Simulation summary

## low-density amorphous InGaZnO$_{4}$ (4.75 g/cm³), Ga atom (bonded to 3 O and 1 H; to 4 O without the defect; 1.75 Å from the defect) at an O vacancy holding one H (charge +1; as H on metal; the missing O was bonded to 2 Ga and 1 Zn; nearest metals Ga at 1.7 Å, Ga at 1.9 Å, Zn at 2.3 Å, Ga at 3.6 Å and In at 3.8 Å)
DFT-r2SCAN results
remark: such values missed their lab check; a learned potential made the glass
quadrupole coupling C_Q of ⁷¹Ga: 25.8 MHz
field-gradient asymmetry η: 0.65

## amorphous 3:1:2 indium-gallium-zinc oxide, Ga atom (bonded to 4 O; to 5 O without the defect; 3.07 Å from the defect) at an O vacancy holding two H (charge 0; as two H on metals; the missing O was bonded to 2 In and 1 Ga; nearest metals In at 1.8 Å, Ga at 2.1 Å, In at 2.4 Å, Ga at 3.1 Å and Zn at 3.4 Å)
HSE06 on r²SCAN geometries results
remark: such values missed their lab check; a learned potential made the glass; includes a lasting rearrangement of the glass
quadrupole coupling C_Q of ⁷¹Ga: 19.4 MHz

## amorphous ternary oxide containing indium and gallium in a mole ratio of 1 to 5, Ga atom (bonded to 4 O; to 5 O without the defect; 2.30 Å from the defect) at an O vacancy holding one H (charge +1; as H on metal; the missing O was bonded to 3 Ga; nearest metals Ga at 1.9 Å, Ga at 2.1 Å, Ga at 2.3 Å, In at 3.0 Å and Ga at 3.4 Å)
LAK on r²SCAN geometries results
remark: such values missed their lab check; a learned potential made the glass
quadrupole coupling C_Q of ⁷¹Ga: 22.8 MHz

## amorphous 4:2:3 indium-gallium-zinc oxide, Ga atom (bonded to 4 O; 3.58 Å from the defect) at interstitial H (charge -1; as H on metal; nearest metals In at 1.9 Å, In at 2.1 Å, In at 3.0 Å, Zn at 3.3 Å and Ga at 3.6 Å)
HSE06 on r²SCAN geometries results
remark: such values missed their lab check; a learned potential made the glass; usually not the lowest form at this charge
quadrupole coupling C_Q of ⁷¹Ga: 23.4 MHz

## amorphous 2:1:1 indium-gallium-zinc oxide, Ga atom (bonded to 4 O; 3.45 Å from the defect) at an O vacancy holding one H (charge -1; as H on metal; the missing O was bonded to 2 In and 1 Ga; nearest metals Ga at 1.5 Å, In at 1.7 Å, In at 2.3 Å, Ga at 3.8 Å and In at 3.9 Å)
LAK on r²SCAN geometries results
remark: such values missed their lab check; a learned potential made the glass; metals trap two of the electrons, and in HSE06 such forms are almost never as stable as charge +1
quadrupole coupling C_Q of ⁷¹Ga: 20.0 MHz

## a-Ga$_{2}$O$_{3}$, Ga atom (bonded to 5 O; 3.33 Å from the defect) at an O vacancy holding two H (charge +2; as one H on metal and a hydroxyl; the missing O was bonded to 3 Ga; nearest metals Ga at 1.8 Å, Ga at 1.8 Å, Ga at 2.6 Å, Ga at 3.1 Å and Ga at 3.5 Å)
DFT-r2SCAN results
remark: such values missed their lab check; a learned potential made the glass
quadrupole coupling C_Q of ⁷¹Ga: -20.1 MHz
field-gradient asymmetry η: 0.34

## amorphous ternary oxide containing indium and gallium in a mole ratio of 2 to 1, Ga atom (bonded to 4 O; 2.15 Å from the defect) at an O vacancy holding one H (charge -1; as H on metal; the missing O was bonded to 2 In and 1 Ga; nearest metals In at 1.4 Å, In at 1.9 Å, Ga at 2.2 Å, In at 3.4 Å and In at 3.4 Å)
LAK on r²SCAN geometries results
remark: such values missed their lab check; a learned potential made the glass; metals trap two of the electrons, and in HSE06 such forms are almost never as stable as charge +1
quadrupole coupling C_Q of ⁷¹Ga: -8.2 MHz

## amorphous ternary oxide containing gallium and zinc in a mole ratio of 5 to 1, Ga atom (bonded to 4 O; 3.33 Å from the defect) at interstitial H (charge -1; as a hydroxyl; nearest metals Ga at 2.3 Å, Ga at 2.4 Å, Ga at 2.4 Å, Ga at 2.9 Å and Ga at 3.0 Å)
LAK on r²SCAN geometries results
remark: such values missed their lab check; a learned potential made the glass; metals trap two of the electrons, and in HSE06 such forms are almost never as stable as charge +1
quadrupole coupling C_Q of ⁷¹Ga: 17.5 MHz